An ordered monolayer of the carboxylic acid C7H6O2 (R-COOH → RCOO* + ½ H2, R = phenyl) on bare Ta(110) (4.35 molecules per nm², 2 per cell) was studied in rev-vdW-DF2 (remark: not checked against measurements), where its work function of the bare surface equals 5.01 eV.

Within HSE06 ΔSCF on r2SCAN geometries, the nearest metal to an H on metal at interstitial H (charge -1) in amorphous multicomponent oxide with In, Ga and Zn cations in a mole ratio of 2:1:2 (remark: not checked against measurements; a learned potential made the glass; without the cell's charged background, about 0.2 eV higher per unit of positive charge; some sites include a lasting rearrangement of the glass; most sites probably have a lower form) is found to have an average Ga 2p binding energy shift for 5 sites occupied by Ga, with respect to the Ga average in the defect-free film of -0.09 eV, a lowest Ga 2p binding energy shift among 5 Ga sites with respect to the Ga average in the defect-free film of -0.40 eV, a shift in Ga 2p core-electron binding energy (ΔCEBE) from the Ga average of the film without defects, maximum of 5 gallium sites of 0.08 eV, an average Zn 2p binding energy shift for 16 sites occupied by Zn, with respect to the Zn average in the defect-free film of -0.10 eV, a lowest Zn 2p binding energy shift among 16 Zn sites with respect to the Zn average in the defect-free film of -0.78 eV and a shift in Zn 2p core-electron binding energy (ΔCEBE) from the Zn average of the film without defects, maximum of 16 zinc sites of 0.34 eV.

the dissociation of adsorbed N₂H₄ into 2 adsorbed NH₂ on Rh(211) at a Cp precoverage of 1.7 nm⁻² (1.78 nm² cell) was studied in rev-vdW-DF2 (remark: the search may have missed a lower arrangement of the layer), where its breaking N–N bond length in the transition state equals 1.84 angstrom, its magnitude of the TS imaginary frequency with the slab atoms held fixed equals 382 cm⁻¹, its Q_ads^TS (Bader, net) equals -0.03 e and its ZPE correction to the forward barrier equals -0.11 eV.

The B-vacancy pair (BGa–VGa) in gallium monoarsenide (GaAs) (charge -1, Cs symmetry) was studied in RPBE at r2SCAN's lattice, where its mean bond length d_B–As from the defect B to its 4 nearest As atoms (64-atom host supercell, 1×1×1 k-mesh) equals 2.159 angstrom.

Within RPBE//rev-vdW-DF2, dissociation of adsorbed AlH(CH₃)₂ into adsorbed AlH(CH₃) and CH₃ on the (101) surface of θ-CuAl₂, Al/Cu-terminated (remark: this method puts whole depositions too far uphill) is found to have a ΔrE for separately adsorbed species of -0.04 eV.

Within DD-r2SCAN, the Sn-H pair (Sn_Hf–Hᵢ) in monoclinic hafnium(IV) oxide (space group P2₁/c, #14) (net spin 1 μB at charge -2 and 0 μB at charge -3) (remark: one charge is never the lowest (negative U); the pair isn't bound at some charges; such barriers missed their lab check, and real ones can be far lower) is found to have a classical barrier for electron capture at charge state -2 (configuration-coordinate diagram) of 0.05 eV and a Marcus activation energy for electron capture by the defect in charge state -2 of 0.03 eV.

Within r2SCAN on r2SCAN+rVV10 geometries, a surface Al atom (bonded to F and 3 N; 1.7 Å below the adsorbate-free surface's top heavy atom; one of 2 alike) beside intact adsorbed WF6 on (0001)-oriented AlN with three-quarters of a monolayer of fluorine atoms, referenced to the topmost aluminum layer (coverage 1.00 per nm²) (remark: the slab has an unscreened polarization field; a bond of the surface opens) is found to have a Bader charge on Al in the ground state of 2.43 e and a final-state Bader charge of Al, including the core-hole charge of 2.78 e.

Within harmonic transition-state theory on optB88-vdW//rev-vdW-DF2, SiH₂I₂(a) → SiH₂I(a) + I(a) on Si-terminated NbSi₂(101̄2) predosed to a coverage of 16.3 F atoms/nm² (1.53 nm² cell) (remark: the same calculation in rev-vdW-DF2 missed its lab check on clean surfaces' barriers; the surface itself rearranges; the layer rearranges into a higher form than its reference, and a lower one may exist; an adsorbed state may be short-lived; the layer has a lower arrangement that the search missed; may include a further rebuilding of the surface; only an estimate, as no saddle converged) is found to have a log10 of the reverse rate constant in s⁻¹ at 300 °C, per site at unit coverages of 0.3.

Nb7B4C4 (space group Immm) (r2SCAN structure, axes a < b < c) was studied in r2SCAN with spin–orbit coupling, where its resistivity–mean free path product for transport along a, constant-λ approximation equals 14.0 ×10⁻¹⁶ Ω m², its b-axis ρ₀λ figure of merit in the constant-mean-free-path approximation equals 16.8 ×10⁻¹⁶ Ω m², its product of bulk resistivity and electron mean free path for current along c, with constant mean free path equals 61.1 ×10⁻¹⁶ Ω m² and its resistivity-mean free path product ρλ in the constant-λ approximation (from the orientationally averaged conductivity) equals 20.4 ×10⁻¹⁶ Ω m².

A Zn atom (bonded to 4 O; 3.43 Å from the defect) at interstitial H (charge -1; as H on metal; nearest metals Zn at 1.6 Å, Zn at 1.6 Å, Zn at 2.8 Å, Zn at 2.9 Å and Zn at 3.2 Å) in amorphous Ga-Zn oxide (Ga:Zn = 1:5) was studied in DFT-r2SCAN (remark: not checked against measurements; a learned potential made the glass; usually not the lowest form at this charge; includes a lasting rearrangement of the glass; without the cell's charged background, about 0.2 eV higher per unit of positive charge; with the core hole its sign may differ), where its initial-state ΔBE(Zn 1s) vs. the Zn mean in the defect-free film equals 0.25 eV and its initial-state ΔBE(Zn 1s) vs. the same atom without the defect equals -0.20 eV.

A surface O atom (bonded to Si, and to Hf of the adsorbate; 0.3 Å below the adsorbate-free surface's top heavy atom) beside the adsorbed product of the step O-Hf(NEt2)3* + H → O-Hf(NEt2)2* + HNEt2 (earlier: Hf(NEt2)4 binds at O-H and loses NEt2 as HNEt2) on (101) face of alpha-cristobalite SiO₂ carrying 4.9 hydroxyls per square nanometre as single silanols (coverage 0.61 per nm²) was studied in PBEsol ΔSCF on r2SCAN+rVV10 geometries (remark: its lab check passed, but had no case like this; the product may have lower forms), where its BE(O 1s) relative to E_vac of the surface prior to adsorption (single-line experimental calibration) equals 536.41 eV and its EB(O 1s) − EB(substrate O 1s) equals -1.53 eV.

Within PBEsol + Kubo-Greenwood, a random distribution of Ge on the Ru sublattice of elemental ruthenium (Ru) (space group P6₃/mmc, #194) (12.0 per 100 lattice sites, atoms at rest, averaged over directions) is found to have a ρ0 of 77.4 uOhm cm and a specific residual resistivity of the defects ρ0/c of 6.5 μΩ cm per % of sites.

[RuO(C₂O₄)(H₂O)₃] in water (octahedral, triplet, ligand bound by 2 carboxyl O; ligand, in any protonation state: oxalate) was studied in B3LYP-D4/C-PCM with 12 explicit outer waters, where its average Ru–O(carboxyl) bond length equals 2.033 angstrom, its mean bond length ⟨Ru–O_oxo⟩ equals 1.763 angstrom, its mean Ru–O(H2O) bond length equals 2.109 angstrom, its number of H-bonds donated to outer-shell waters equals 6 and its H-bond count with outer waters (solute as acceptor) equals 5.

Within LAK on r2SCAN geometries, an O atom (bonded to 1 In and 3 Zn; 3.73 Å from the defect) at an O vacancy (charge 0; the missing O was bonded to 2 In and 1 Zn; nearest metals In at 1.6 Å, Zn at 1.6 Å, In at 2.1 Å, Zn at 2.9 Å and Zn at 3.2 Å) in amorphous In-Zn mixed oxide with a molar In-to-Zn ratio of 1:2 (remark: such values missed their lab check; a learned potential made the glass) is found to have a NQCC C_Q for ¹⁷O of 2.64 MHz.

Within DFT (LDA), a bilayer of BiTeI (Te-Bi-I from the bottom) on BiTeI (I-Bi-Te from the bottom) in AcB AcB stacking (sites lettered from the bottom, anions in capitals) (remark: not checked against measurements) is found to have an energy of the valence band top measured from the vacuum level above of -5.422 eV and an E_CBM − E_vac (top side) of -4.537 eV.

Within LAK on r2SCAN geometries, an O atom (bonded to 1 Ga and 2 Zn at 1.83 to 1.98 Å) in amorphous In-Ga-Zn oxide (In:Ga:Zn = 1:3:6) (defect-free, quenched sample 5) (remark: such values missed their lab check; a learned potential made the glass; the sign means little, as η is near 1) is found to have a NQCC C_Q for ¹⁷O of 4.64 MHz.

The ligand transfer F* + SiHCl(CH3)2 → Cl* + SiHF(CH3)2, which hands Cl to a top Ga atom (originally bonded to 5 F) on amorphous GaF3 (1.39 nm² cell) was studied in r2SCAN+rVV10 (remark: this method missed its lab check on barriers; a more strongly bound state lies off this path; one site of one small amorphous model), where its overall barrier including desorption (largest rise from any state to a later one) equals 0.56 eV.

Within r2SCAN+rVV10, the reaction O-ZnMe* + H2O → O-Zn(OH)* + CH4 (co-reactant's ligand exchange; following O-H* + ZnMe2 → O-ZnMe* + CH4; the grafted Zn is bonded to two O of the surface) on a-InGaZnO₄ slab with a surface OH concentration of 6.9 per nm² (1.16 nm² cell) (remark: not checked against measurements; one patch of a glass that a learned potential made) is found to have an initial-state adsorption energy ΔE_ads (negative if energetically favourable) of -1.05 eV, a reaction energy with reactants and products at infinite separation of -0.38 eV, a ΔE_rxn (separated reactants → separated products, best site found) of -0.86 eV, a relative energy of the adsorbed product state before desorption (separated reactants = 0) of -0.72 eV and an energy of desorption of the volatile reaction product of 0.33 eV.

A surface W atom (bonded to H and 10 W; level with the adsorbate-free surface's top heavy atom; one of 3 alike) beside reacted SiH2 (split into Si (on W) and 2 × H (on W)) on adsorbate-free W(110) (coverage 0.88 per nm²) was studied in r2SCAN ΔSCF on r2SCAN+rVV10 geometries (remark: its lab check passed, but had no case like this; other products may be lower), where its EB(W 4f7/2) (EF = 0, calibrated to one experimental line) equals 31.18 eV, its EB(W 4f7/2) − EB(substrate W 4f7/2) equals -0.21 eV, its W 4f7/2 XPS shift due to initial-state effects, measured from the substrate's own peak equals -0.08 eV and its final-state contribution to the W 4f7/2 core-level shift relative to the substrate peak equals -0.13 eV.

Within r2SCAN-D4//ωB97X-D3(BJ), the gas-phase dissociative ionization e⁻ + ScCl3(PMe3) → ScCl3 + PMe3⁺ + 2 e⁻ (remark: not checked against measurements) is found to have a 0 K thermochemical limit for the reaction of 9.11 eV.

Within DFT-r2SCAN, (V_O + H) near the interface of β-Ga₂O₃(2̄01) with overlying amorphous Al₂O₃ (1.4 Å into the amorphous Al2O3 from interface 1) (remark: one site in one model; a lower structure may be missing; the passivant doesn't stay bonded at the defect; its depth differs with its charge; not checked against measurements) is found to have a binding energy (positive if bound) relative to interstitial H 5.3 Å into the amorphous Al2O3 (Fermi level at the VBM of β-Ga2O3) of -0.17 eV and a binding energy (positive if bound) relative to interstitial H 5.3 Å into the amorphous Al2O3 (Fermi level at mid-gap of β-Ga2O3) of -0.17 eV.

Within DD-PBE0 on HSE06 geometries, the B-Be pair (B_Ga–Beᵢ) in gallium mononitride (GaN) (charge +1, spin 1/2, about Cs symmetry, nucleus: Ga with 4 N at 1.91 to 2.11 Å and 1 Be at 2.54 Å, 3.45 Å from the atom with the most spin, mean of 2 alike) (remark: this charge is never the stable one) is found to have a CQ(⁶⁹Ga) of 40.7 MHz and a net spin within the atom's Voronoi cell of 0.007 electrons.

N in-diffusion at Si-terminated C54 TiSi₂(111) (axes a < b < c, the most weakly bound atom of an adsorbed layer of 4.4 N atoms/nm² (3 per cell), with the others left on the surface, from its most stable site up to 2.15 Å deep to that 2.15 to 4.3 Å deep) was studied in RPBE on rescaled rev-vdW-DF2 geometries (remark: not checked against measurements; the clean surface is partly reconstructed; a lower route may have been missed; not the effective barrier, as the route passes a lower minimum that would trap the atom), where its energy of the saddle point relative to the starting site, without zero-point energy equals 1.33 eV.

Within LAK on r2SCAN geometries, an H atom (neighbours Ga at 1.62 Å (which has 3 O), Zn at 1.84 Å (3 O); nearest O at 2.77 and 2.85 Å) at an O vacancy holding one H (charge +1; as H on metal; the missing O was bonded to 1 Ga and 3 Zn; nearest metals Ga at 1.8 Å, Zn at 2.3 Å, Zn at 2.4 Å, Zn at 2.5 Å and Zn at 3.6 Å) in amorphous Ga-Zn mixed oxide with a molar Ga-to-Zn ratio of 1:2 (remark: such values missed their lab check, which had only other elements; a learned potential made the glass) is found to have a ²H quadrupole coupling constant C_Q of 0.092 MHz and a quadrupolar asymmetry of 0.03.

The Be-N pair (BeSi–NC) in 4H-carborundum (4H polytype, charge -1, on the Si site with 4 C at 1.89 to 1.90 Å and the C site with 4 Si at 1.88 to 1.90 Å, atom: Be with 3 C at 1.85 to 1.86 Å and 1 N at 2.09 Å, part of the defect) was studied in r2SCAN ΔSCF (remark: such values missed their lab check, which had only other elements), where its ΔEB(Be 1s) relative to Be_Si (q = -2) equals 1.09 eV.

Within DFT-HSE06, Ca on Zr's site next to Cl on O's site in monoclinic ZrO2 (space group P21/c) (charge -2, spin 1/2, on the O site with 3 Zr at a mean 2.09 Å, about C1 symmetry, nucleus: O with 4 Zr at 2.12 to 2.37 Å, 2.13 Å from the atom with the most spin) is found to have a ¹⁷O isotropic hyperfine coupling constant of 2.25 MHz, a uniaxial hyperfine constant b of the oxygen-17 nucleus (A∥ = a + 2b) of -6.03 MHz, an e²qQ/h for ¹⁷O of 0.30 MHz, a η_EFG of 0.67, a net spin within the atom's Voronoi cell of 0.068 electrons and an integrated p spin density inside the atomic PAW sphere of 0.011 electrons.

Pt in place of one Al atom in the top plane of the Al-terminated NiAl(100) surface was studied in rev-vdW-DF2 (remark: this method missed its lab check on pure metals), where its energy change on moving the impurity to this site from an equivalent site 5.7 Å below the surface equals -1.47 eV.

Within PBEsol on rescaled r2SCAN geometries, N at an interstitial site (Nᵢ) in nickel disilicide (NiSi₂) (space group Fm3̄m, #225) (most stable site, N next to 2 Si and 1 Ni, N taken from N2 gas) (remark: not checked against measurements) is found to have a solution energy E_sol excluding zero-point energy of 1.41 eV and a ZPE-corrected solution energy (ZPE from r2SCAN) of 1.44 eV.

Within DFT-r2SCAN, As substituted for Si at the Ta-terminated WC-type TaN(0001) // Pnma NiSi(010) coincidence interface (substituting for Si 2.9 Å from the interface plane, one solute atom per 1.42 nm², matched at 5:19 surface cells, rotated by 7.4°, TaN strained by 3.5% and -3%) (remark: not checked against measurements; an idealized interface, with no sites tried inside the TaN) is found to have an energy change on moving the solute from a substitutional site in bulk NiSi to the segregation site of -0.18 eV.

Within HSE06 ΔSCF, a Si atom (bonded to 3 N at 1.79 to 2.07 Å; 3.5 Å from the defect's centre; 6.2 Å into the amorphous Si3N4 from the other interface) at an N vacancy (charge -3; 4.6 Å into the amorphous Si3N4 from the interface) in a stack of SiO₂-on-Si₃N₄ structure (remark: atoms' shifts narrowly missed their lab check; one small model of the interface; atoms move off their sites; the frozen core made Si's shifts 12% too large in test molecules; not converged with the cell's size) is found to have a ΔBE(Si 2p) vs. the interior mean of defect-free amorphous Si₃N₄ of -3.20 eV.

Within DFT-HSE06, the La-H pair (La_Hf–Hᵢ) in hafnium zirconate (HfZrO₄) (space group Pc, #7) (polar orthorhombic phase, Hf and Zr in alternate (001) planes, charge -1, spin 1/2, about C1 symmetry, nucleus: La with 8 O at 2.23 to 2.96 Å and 1 H at 2.46 Å, part of the defect, 3.43 Å from the atom with the most spin) (remark: hardly checked against measurements for such a metal; this charge is never the stable one; the isotropic part lacks core polarization) is found to have a smallest-magnitude principal value of the HFC tensor A(¹³⁹La) of 1.18 MHz, an intermediate-magnitude principal value of the HFC tensor A(¹³⁹La) of -12.5 MHz and a largest-magnitude principal value of the ¹³⁹La hyperfine tensor of -13.2 MHz.

Within rev-vdW-DF2, an ordered monolayer of the alkyne C10H18 (Si-H* + R-C≡CH → Si-CH=CHR*, R = octyl) on Si(110), with one H on each top Si atom (remark: not checked against measurements; a small difference, which magnifies errors) is found to have a differential reaction energy per molecule from 3.19 to 4.79 molecules/nm² (negative = favorable) of -2.5 eV.